wurtzite MgSe (space group P63mc) by DFT (PBEsol) -> frequency of the highest optical mode at Γ in the computed cell 303.3 1/cm